First-principles data

RPBE//rev-vdW-DF2 run on the reaction Ru(EtCp)(dmpd)* → Ru(dmpd)* + (EtCp)* on Ru(10-15), dmpd: 2,4-dimethylpentadienyl (remark: this method puts whole depositions too far uphill) finished: reaction energy (each species adsorbed separately) = -1.40 eV
optB88-vdW//rev-vdW-DF2 run on Mo(NH₂)(CO)₄* → Mo(NH)(CO)₄* + H* on the Mo/N-terminated β-Mo₂N(001) surface (remark: the same calculation in rev-vdW-DF2 missed its lab check; only an estimate, as no saddle converged) finished: activation barrier from the adsorbed reactant = 1.16 eV
DD-PBE0 on HSE06 geometries run on Si, Ti interstitial (Tiᵢ), charge +2, spin 1, about C3v symmetry, nucleus: Si with 4 Si at 2.34 to 2.42 Å and 1 Ti at 2.51 Å, 2.51 Å from the atom with the most spin (remark: the isotropic part lacks core polarization) finished: isotropic ²⁹Si hyperfine coupling a = 5.72 MHz, axial ²⁹Si hyperfine coupling b (A∥ = a + 2b) = 0.54 MHz
DFT-r2SCAN run on Al₂O₃ [R3̄c], cleavage fracture along a (011̄2) sheet of H_i defects, corundum-structured, H coverage of the cleavage plane 2 per primitive (1×1) cell or 8.2 nm⁻², uncharged cell, cleaved at a 1.35 Å gap between atomic layers, O as the outer layer of each face (remark: not checked against measurements) finished: change in the rigid work of separation per H atom (from the pure crystal's) = -0.89 eV, peak traction (in rigid separation) = 33.6 GPa, relative change in the peak traction (from the pure crystal's) = -22.0 %